Computed values

We ran LDA on the Ba-Sr-Ca-Sn compound BaSrCa2Sn2 in Pmn21 (+5.4% shear, axes [001] and [100]) (remark: doubtful: the gap is so narrow that the bands may be inverted) and found that its mean electron effective mass is 0.18 m_e.

When InGa2Al2P5 in Cm is calculated with r2SCAN (remark: doubtful), the mean electron effective mass is 0.36 m_e.

We ran LDA on zirconium(IV) oxide (ZrO2) in Pca21 (+0.5% (001) biaxial strain) (remark: doubtful) and found that its mean electron effective mass is 1.83 m_e.

When SnGeS2 in Pmn21 is calculated with r2SCAN, the mean electron effective mass is 0.38 m_e.

We ran GLLB-SC on a 2D form of GeSb2STe3 (in-plane uniaxial ε = -1.5%, ⊥ shortest lattice translation) (remark: doubtful) and found that its mean electron effective mass is 0.28 m_e.

We ran PBEsol on SnGeTe2 in Cm (remark: doubtful: the gap is so narrow that the bands may be inverted) and found that its mean electron effective mass is 0.11 m_e.

When Sn4SiGe3N8 in P1 is calculated with PBE, the mean electron effective mass is 0.51 m_e.

We ran r²SCAN+rVV10 on cadmium zinc selenide (CdZnSe2) in P-4m2 (+1% (001) biaxial strain) and found that its mean electron effective mass is 0.10 m_e.

When K3BaSe2Br in P4/mmm is calculated with PBEsol, the mean electron effective mass is 0.34 m_e.

We ran PBE on GaInN2 in P3m1 (remark: doubtful: the gap is so narrow that the bands may be inverted) and found that its mean electron effective mass is 0.04 m_e.

When glaserite-type K3NaSe2O8 in P-3m1 (ε_[1-100] = +3%, uniaxial) is calculated with rVV10, the mean electron effective mass is 0.52 m_e.

We ran mBJ on tetragonal gamma-lithium aluminium oxide and found that its mean electron effective mass is 0.56 m_e.